Calculated properties

When the gas-phase reaction TaF4(NHMe) → TaHF4 + HN=CH2 is calculated with transition-state theory on CCSD(T)//PBE0-D3(BJ) (remark: not checked against measurements; the saddle lies below the separated products), the log10 k_uni (s⁻¹) in the high-pressure limit at 200 °C is -9.3, the log10 k_uni (s⁻¹) in the high-pressure limit at 300 °C is -5.4 and the log10 k_uni (s⁻¹) in the high-pressure limit at 400 °C is -2.6.
When polar orthorhombic HfO2 (space group 29) with a cation-site Si fraction of 6.25% (on a (111) polar-phase template at +2% epitaxial strain, in its own energetically favored orientation, one Hf30Si2O64 quasirandom configuration) is calculated with LDA (remark: not checked against measurements; the best-oriented polar phase is strongly distorted), the smallest pseudocubic lattice constant is 4.979 Å, the pseudocubic lattice parameter bpc, with apc ≤ bpc ≤ cpc is 4.987 Å and the largest pseudocubic lattice parameter is 5.256 Å.
When the reaction MoCl5 → MoCl4* + Cl* at a full inhibitor layer of butyl(dimethylamino)dimethylsilane (bound by SiMe2(nBu)(NMe2) + H* → SiC6H15* + C2H7N; 2.7 per nm²), less one molecule per cell, on amorphous Al2O3 with 7.2 OH per nm² (1.11 nm² cell, gas at 10 Pa) is calculated with transition-state theory on r2SCAN+rVV10 (remark: not checked against measurements; an unconfirmed saddle; one patch of a glass that a learned potential made; the product can fall back, so it assumes a further step that takes 1 s; the reference layer relaxed to a lower form; the slab has a lower form; with estimated vibrations), the log10 of the net rate per site in s⁻¹ at 250 °C, ignoring competing reactions is -7.1, the log10 of the net rate per site in s⁻¹ at 400 °C, ignoring competing reactions is -8.6 and the log10 of the net rate per site in s⁻¹ at 550 °C, ignoring competing reactions is -9.5.
We ran r2SCAN-D4//PBE0-D3(BJ) on the gas-phase reaction ZnMe(iPr) → ZnHMe + propene (remark: not checked against measurements) and found that its single-step barrier height in enthalpy at 298 K is 174.4 kJ mol⁻¹.
We ran TASK on r2SCAN geometries on In-site-doped InAs (F-43m) with 6.6×10²⁰ Zn atoms per cm³ (3.7% of that sublattice) (without spin-orbit coupling, r2SCAN+rVV10 cell size and shape kept as before doping, periodically spaced neutral dopants) (remark: not checked against measurements) and found that its folding-corrected band slope dE/dk at the Fermi surface relative to the undoped band's is 0.99, its spectral weight of the unfolded band at the Fermi surface is 98 %, its Zn character of the band at the Fermi surface is 1.8 % and its host band weight on the substitution site before doping (at the Fermi surface) is 1.0 %.
When gaseous GeH2Et2⁺ (doublet, cation of: diethylgermane) is calculated with ωB97X-D3(BJ), the Hirshfeld charge of the germanium atom is 0.51 e, the net Hirshfeld charge on each monatomic H ligand of the central Ge is -0.01 e, the least positive Hirshfeld charge on one ethyl ligand is 0.11 e, the most positive Hirshfeld charge on one ethyl ligand is 0.41 e, the Hirshfeld atomic spin population of germanium is 0.22 and the unpaired spin population on each terminal H of the central Ge from Hirshfeld analysis is 0.01.
When a free-standing (001) film of 6 cation layers cut from polar orthorhombic (Pca21) ZrO2 (polar axis c, with 1 HCl taken up on each face per 27 Å² cell, faces named by its polarization as cut) is calculated with PBEsol on r2SCAN+rVV10 geometries (remark: not checked against measurements; the film left that phase as it relaxed, and what it became depends on the search; rough, as the bare film leaves this phase), the E_ads per HCl on the clean slab (negative if exothermic) is -1.641 eV.
We ran optB88-vdW//r2SCAN+rVV10 on the reaction O-[C3H9Si]* + HfCp2Me2 → O-Hf(C5H5)2Me* + [C3H9Si]Me (HfCp2Me2 = bis(cyclopentadienyl)dimethylhafnium) at a full inhibitor layer of (dimethylamino)trimethylsilane (bound by SiMe3(NMe2) + H* → SiC3H9* + C2H7N; 2.5 per nm²), less one molecule per cell, on a-HfO2 with an OH site density of 6.7 sites/nm² (cell footprint 1.19 nm²) (remark: not checked against measurements; a higher saddle may lie on the way; an unconfirmed saddle; one patch of a glass that a learned potential made) and found that its transition-state energy referenced to the reactants at infinite separation is 2.16 eV and its reaction barrier from the adsorbed state is 3.44 eV.
When the gas-phase dissociative ionization e⁻ + TiCp(OMe)2 → Ti(OMe)2 + Cp⁺ + 2 e⁻ is calculated with B2GP-PLYP-D3(BJ)//ωB97X-D3(BJ) (remark: not checked against measurements), the thermochemical reaction threshold ΔE(0 K) is 12.27 eV.
When SiI3OCH(CH3)2 adsorbed on the (131) surface of C54-phase TiSi2 with mixed Si/Ti termination (lattice parameters a < b < c) is calculated with detailed balance with unit sticking on RPBE//rev-vdW-DF2 (remark: the same calculation in rev-vdW-DF2 missed its lab check on binding energies; an adsorbate has partly split; some starts fell apart, so it may be short-lived), the desorption rate constant at 200 °C, log10(k/s⁻¹) is 9.5, the desorption rate constant at 300 °C, log10(k/s⁻¹) is 11.0 and the desorption rate constant at 400 °C, log10(k/s⁻¹) is 12.0.
When an O atom (neighbours Zn at 1.98 Å (which has 4 O), Zn at 1.99 Å (5 O), In at 2.04 Å (4 O), Zn at 2.18 Å (4 O); 3.21 Å from the defect) at an O vacancy (charge +2; the missing O was bonded to 2 In and 1 Ga; nearest metals Ga at 1.9 Å, In at 2.4 Å, In at 2.6 Å, Ga at 3.5 Å and Ga at 3.5 Å) in a-InGaZnO4 (cooling rate 270 K/ps) is calculated with LAK ΔSCF on r2SCAN geometries (remark: not checked against measurements; a learned potential made the glass; without the cell's charged background, about 0.2 eV higher per unit of positive charge), the XPS chemical shift ΔEb of the O 1s level relative to its mean in the defect-free film is 0.07 eV.
We ran DD-PBE0 on HSE06 geometries on a defect pair of a carbon dopant on an oxygen site and an arsenic dopant on a silicon site in alpha-quartz SiO2 (charge 0, spin 1/2, about C1 symmetry, nucleus: O with 1 Si at 1.61 Å and 1 As at 1.79 Å, 2.67 Å from the atom with the most spin) and found that its ¹⁷O isotropic hyperfine coupling constant is -12.9 MHz, its uniaxial hyperfine constant b of the oxygen-17 nucleus (A∥ = a + 2b) is -2.98 MHz, its ¹⁷O quadrupole coupling constant is -6.34 MHz and its net spin within the atom's Voronoi cell is 0.016 electrons.